compound; symmetry; case; theory; remark; result
ScAl; Pm-3m, No. 221; B bound to the Al vacancy, B coordinated by 8 Sc and 6 Al, vacancy formation energy included, B referenced to α-rhombohedral boron and removed Al to elemental Al; r2SCAN+rVV10 on rescaled r2SCAN geometries; not checked against measurements; E_sol (no ZPE) 1.72 eV
isolated Ga atom dissolved in compacted a-SiO2; -; net charge +2, Fermi energy at midgap, cell average over ground-state sites; r2SCAN+rVV10 on r2SCAN geometries; "not checked against measurements; the glass is a bond-switching model"; "formation energy in the Ga-rich limit (bulk Ga reference) 3.41 eV; dissolution energy with respect to a free Ga atom 0.38 eV"
IrSi; Pnma, No. 62; aluminum incorporated on the silicon sublattice; r²SCAN; not checked against measurements; defect formation energy of dissolved Al, chemical potentials fixed by bulk Al and bulk Si 0.20 eV
nickel interstitial in amorphous MgAl2O4; -; net charge +1, Fermi energy at midgap, cell average over ground-state sites; DD-PBE0 on r2SCAN geometries; "not checked against measurements; a learned potential made the glass"; dissolution energy with respect to a free Ni atom -2.80 eV
single Ni impurity atom in glassy SiOₓ with x = 1.5; -; net charge +1, Fermi energy at midgap, cell average over ground-state sites; DD-PBE0 on r2SCAN geometries; "not checked against measurements; the glass is a bond-switching model; this method may prefer other sites"; dissolution energy with respect to a free Ni atom -0.53 eV
isolated Rh atom dissolved interstitially in an amorphous Si-rich SiN:H dielectric (H atomic fraction 13%); -; net charge +1, Fermi energy at midgap, cell average over ground-state sites; r2SCAN+rVV10 on r2SCAN geometries; "not checked against measurements; the glass is a bond-switching model; the glass settled further in some cells"; "formation energy in the Rh-rich limit (bulk Rh reference) 1.00 eV; dissolution energy with respect to a free Rh atom -4.79 eV"
TiB2; P6/mmm, No. 191; scandium incorporated on the titanium sublattice, Δμi ≤ 0 and vacancy E_f ≥ 0 as the only bounds on the rich limits, no limits from other compounds; RPBE on r2SCAN geometries; "not checked against measurements; may not be converged with the cell's size"; "heat of solution of bulk scandium at the Ti-rich limit 0.63 eV; heat of solution of bulk scandium at the B-rich limit -2.48 eV"
bismuth interstitial in amorphous NbN; -; optimized from starting points in the largest free-volume pockets, avg. over sites; RPBE on r2SCAN geometries; "not checked against measurements; a learned potential made the glass; the glass settled further at some sites"; formation energy in the Bi-rich limit (bulk Bi reference) 2.62 eV
NiSi2; Fm-3m, No. 225; copper incorporated on the nickel sublattice; r²SCAN; not checked against measurements; defect formation energy of dissolved Cu, chemical potentials fixed by bulk Cu and bulk Ni 2.04 eV
ZrSi2; Cmcm; interstitial Mg; optB86b-vdW on r2SCAN geometries; not checked against measurements; Mg defect formation energy (reference: elemental bulk Mg) 3.24 eV
TiN; Fm-3m, No. 225; rhodium incorporated on the titanium sublattice, Δμi ≤ 0 and vacancy E_f ≥ 0 as the only bounds on the rich limits, no limits from other compounds; r²SCAN; not checked against measurements; "heat of solution of bulk rhodium at the Ti-rich limit 4.84 eV; heat of solution of bulk rhodium at the N-rich limit 2.62 eV"
Ta-atom interstitial in amorphous SiCN:H film material with hydrogen concentration of 39 at.%; -; defect charge 0, energetically preferred site of each cell, arithmetic mean over cells; HSE06 on r2SCAN geometries; "not checked against measurements; the glass is a bond-switching model"; dissolution energy with respect to a free Ta atom -5.31 eV
TiC; Fm-3m, No. 225; bismuth incorporated on the titanium sublattice; RPBE on r2SCAN geometries; not checked against measurements; defect formation energy of dissolved Bi, chemical potentials fixed by bulk Bi and bulk Ti 9.34 eV
RuTi; Pm-3m, No. 221; lanthanum incorporated on the titanium sublattice; r²SCAN; not checked against measurements; defect formation energy of dissolved La, chemical potentials fixed by bulk La and bulk Ti 3.95 eV
Ru2Al3; I4/mmm, No. 139; manganese incorporated on the aluminum sublattice, most stable of the symmetry-inequivalent sites, chemical-potential limits from the pure elements or the onset of spontaneous vacancies, other compounds neglected; optB86b-vdW on r2SCAN geometries; not checked against measurements; "heat of solution of bulk manganese at the Ru-rich limit 0.11 eV; heat of solution of bulk manganese at the Al-rich limit 1.22 eV"
an extra Li atom in amorphous Ta39Al14N47; -; relaxed from the largest voids, mean over sites; PBEsol on r2SCAN geometries; "not checked against measurements; a learned potential made the glass"; formation energy in the Li-rich limit (bulk Li reference) -0.43 eV
TiSi; Pnma, No. 62; iridium incorporated on the titanium sublattice, Δμi ≤ 0 and vacancy E_f ≥ 0 as the only bounds on the rich limits, no limits from other compounds; optB86b-vdW on r2SCAN geometries; not checked against measurements; "heat of solution of bulk iridium at the Ti-rich limit 1.80 eV; heat of solution of bulk iridium at the Si-rich limit 0.25 eV"
RhAl; Pm-3m, No. 221; tin incorporated on the rhodium sublattice; RPBE on r2SCAN geometries; "not checked against measurements; may not be converged with the cell's size"; defect formation energy of dissolved Sn, chemical potentials fixed by bulk Sn and bulk Rh 4.71 eV
MoSi2; I4/mmm, No. 139; rhodium incorporated on the molybdenum sublattice, Δμi ≤ 0 and vacancy E_f ≥ 0 as the only bounds on the rich limits, no limits from other compounds; r²SCAN; "not checked against measurements; may not be converged with the cell's size"; "heat of solution of bulk rhodium at the Mo-rich limit 1.14 eV; heat of solution of bulk rhodium at the Si-rich limit -0.27 eV"
rhodium interstitial in amorphous ZrSiO4; -; net charge +1, Fermi energy at midgap, cell average over ground-state sites; PBEsol on r2SCAN geometries; "not checked against measurements; a learned potential made the glass"; "formation energy in the Rh-rich limit (bulk Rh reference) 1.90 eV; dissolution energy with respect to a free Rh atom -4.78 eV"
Ta2N; P-31m, No. 162; He bound to the Ta vacancy, He coordinated by 3 N, vacancy formation energy included, He referenced to He gas and removed Ta to elemental Ta; r²SCAN; not checked against measurements; "E_sol (no ZPE) 3.50 eV; dissolution energy including zero-point vibrational energy 3.59 eV"
tin interstitial in amorphous TiO2; -; net charge +4, Fermi energy at midgap, cell average over ground-state sites; HSE06 on r2SCAN geometries; "not checked against measurements; a learned potential made the glass"; dissolution energy with respect to a free Sn atom -6.62 eV
Ti2AlC; P6_3/mmc, No. 194; platinum incorporated on the carbon sublattice; PBEsol on r2SCAN geometries; not checked against measurements; dissolution energy of Pt with bulk Pt and diamond as reference states 5.21 eV
an extra Mn atom in amorphous Al2O3; -; charge +3, Fermi level at mid-gap, mean over cells' lowest sites; DD-PBE0 on r2SCAN geometries; "not checked against measurements; a learned potential made the glass; the glass settled further in some cells"; dissolution energy with respect to a free Mn atom -2.23 eV
an extra La atom in amorphous SnO2; -; charge +3, Fermi level at mid-gap, mean over cells' lowest sites; r2SCAN+rVV10 on r2SCAN geometries; "not checked against measurements; a learned potential made the glass"; "formation energy in the La-rich limit (bulk La reference) -10.15 eV; dissolution energy with respect to a free La atom -14.36 eV"
titanium interstitial in amorphous HfSiO4; -; defect charge 0, energetically preferred site of each cell, arithmetic mean over cells; PBEsol on r2SCAN geometries; "not checked against measurements; a learned potential made the glass"; "formation energy in the Ti-rich limit (bulk Ti reference) 1.22 eV; dissolution energy with respect to a free Ti atom -4.60 eV"
Cu; Fm-3m, No. 225; substitutional yttrium; PBEsol on r2SCAN geometries; not checked against measurements; Y defect formation energy (reference: elemental bulk Y) 0.80 eV
Ta2C; P-3m1, No. 164; platinum incorporated on the carbon sublattice; RPBE on r2SCAN geometries; not checked against measurements; dissolution energy of Pt with bulk Pt and diamond as reference states 6.18 eV
TiAl3; I4/mmm, No. 139; beryllium incorporated on the titanium sublattice, Δμi ≤ 0 and vacancy E_f ≥ 0 as the only bounds on the rich limits, no limits from other compounds; r²SCAN; not checked against measurements; "heat of solution of bulk beryllium at the Ti-rich limit 3.14 eV; heat of solution of bulk beryllium at the Al-rich limit 1.40 eV"
W; Pm-3n, No. 223; Br–vacancy complex, Br in V_W at the preferred W site, CN = 10 W, vacancy cost included, Br supplied by HBr with H2 given off; RPBE on rescaled r2SCAN geometries; not checked against measurements; "E_sol (no ZPE) 5.64 eV; impurity solution energy after r2SCAN zero-point correction 5.65 eV"
RuSi; Pm-3m, No. 221; lanthanum incorporated on the silicon sublattice, Δμi ≤ 0 and vacancy E_f ≥ 0 as the only bounds on the rich limits, no limits from other compounds; optB86b-vdW on r2SCAN geometries; not checked against measurements; "heat of solution of bulk lanthanum at the Ru-rich limit 2.20 eV; heat of solution of bulk lanthanum at the Si-rich limit 2.80 eV"
one Ir interstitial in carbon-doped oxide (SiCOH) with one in four bridges being CH2; -; net charge -1, Fermi energy at midgap, cell average over ground-state sites; r2SCAN+rVV10 on r2SCAN geometries; "not checked against measurements; the glass is a bond-switching model"; "formation energy in the Ir-rich limit (bulk Ir reference) 4.22 eV; dissolution energy with respect to a free Ir atom -3.36 eV"